DFT results

Crystal, Symmetry, Method, Result
Na3OsO4(OH)2, P21/m, r2SCAN, elastic stiffness constant C46 8.7 GPa
Li4MnW3O12, "P2, no. 3", r²SCAN+U, separation of the two highest valence bands in the VBM spin channel 0.44 eV